DFT results

third intermediate in the aqueous cleavage of the Si-Sn bond of SiH3-SnH3 (a cluster model of SiGeSn) by HF2⁻, 3 further explicit waters, etchant at 1 mol/L, associative path; at this point: with the bond broken and a new group on the center; B3LYP-D4/C-PCM; r(Si–Sn_leaving) 4.517 angstrom
oxygen vacancy (V_O) close to the interface between amorphous HfO2 and amorphous InGaZn4O7, 4.3 Å into the amorphous HfO2 from interface 2, at a site bonded to 4 Hf, Fermi level at the VBM of amorphous InGaZn4O7, against O2 molecules; HISS (remark: one site in one model; not converged with the cell's size; a lower structure may be missing; not checked against measurements); defect formation energy in charge state +2 -2.99 eV
wurtzite indium nitride (space group P63mc), substitutional vanadium impurity at the indium site; DFT-r2SCAN; QTAIM charge of the V atom with the defect in the +2 charge state 2.01 e
vacant O site near the junction of SiO2 with the (111) surface of Si, 2.2 Å into the amorphous SiO2 from interface 2, at a site bonded to 2 Si, Fermi level at the VBM of Si, against O2 molecules; DFT-HSE06 (remark: one site in one model; not checked against measurements); defect formation energy in charge state 0 5.16 eV
the gas-phase reaction GaMe2(tBu) → GaMe2 + tBu; CCSD(T)//PBE0-D3(BJ) (remark: not checked against measurements); DH_298 (bond dissociation enthalpy) 278.1 kJ/mol
molybdenum disilicide (MoSi2) (space group I4/mmm), isolated [100] wire in vacuum, 0.8 nm in diameter,, 12 atoms per repeat, as Mo4Si8, 300 K, current along the wire; PBEsol on rescaled r2SCAN geometries (remark: not checked against measurements); G_ball (ΔE_F = -0.2 eV) 4.26 G₀; G_ball (ΔE_F = -0.1 eV) 3.50 G₀; G_ball (ΔE_F = +0.1 eV) 3.24 G₀; G_ball (ΔE_F = +0.2 eV) 3.91 G₀
bare (111)-oriented rhodium surface, Ti atom (bonded to 4 F, and to Rh of the surface) of intact adsorbed TiF4, coverage 1.01 per nm²; r2SCAN on r2SCAN+rVV10 geometries; ground-state partial charge on Ti from Bader analysis 2.14 e; net Bader charge of the core-ionized titanium atom, core-hole charge included 1.82 e; Bader electrons gained by the adsorbate upon core-hole creation (overestimates the charge transfer) 1.13
Mo(PF3)3* → Mo(PF3)2* + PF3* on Si-terminated Mo3Si(110); harmonic transition-state theory on RPBE//rev-vdW-DF2; log10(k_f/s⁻¹) at 200 °C 2.0; log10(k_f/s⁻¹) at 300 °C 4.1; log10(k_f/s⁻¹) at 400 °C 5.6; log10 of the backward rate constant in site⁻¹ s⁻¹ at 300 °C and unit coverages 2.6
reaction MoH2Cp2* + O* → MoH2(cyclo[CCHCHCHCH])(Cp)* + OH* on Mo(110) precovered with 11.4 O per nm², 1.75 nm² cell; harmonic transition-state theory on r2SCAN+rVV10//rev-vdW-DF2 (remark: the same calculation in rev-vdW-DF2 missed its lab check on clean surfaces' barriers; the layer rearranges into a lower form than its reference; the layer has a lower arrangement that the search missed; the layer rearranges into a higher form than its reference, and a lower one may exist; may be too fast, as any rise to the separated fragments isn't counted); log10(k_f/s⁻¹) at 200 °C, per site at unit coverages -0.5; log10(k_f/s⁻¹) at 300 °C, per site at unit coverages 2.1; log10(k_f/s⁻¹) at 400 °C, per site at unit coverages 3.9
B1 magnesium oxide, substitutional calcium impurity at the magnesium site, neutral; r2SCAN + T-matrix and Boltzmann transport (remark: this method missed its lab check); defect concentration giving Δκ_L/κ_L,0 = −10% at 300 K 8e+19 per cm³
non-crystalline SiO2 with 4.1 surface OH groups per square nanometer, reaction O-H* + Ru(EtCp)2 → O-Ru(EtCp)* + EtCpH (Ru(EtCp)2 = bis(ethylcyclopentadienyl)ruthenium) at a full inhibitor layer of (3-aminopropyl)triethoxysilane (bound by APTES + H* → SiC7H18NO2* + C2H6O; 1.4 per nm²), 1.45 nm² cell; optB88-vdW//r2SCAN+rVV10 (remark: not checked against measurements; an unconfirmed saddle; one patch of a glass that a learned potential made; the slab has a lower form); ΔE_TS (vs. separated reactants) 1.38 eV; E_TS − E_IS, with the adsorbed state as initial state (IS) 2.51 eV
InGaZnO4 in a low-density amorphous state at 5.53 g/cm³, O atom (bonded to 1 Ga and 2 Zn at 1.83 to 2.00 Å), defect-free, quenched sample 7; HSE06 on r2SCAN geometries (remark: such values missed their lab check; a learned potential made the glass); electric quadrupole coupling constant C_Q of the O-17 nucleus -3.82 MHz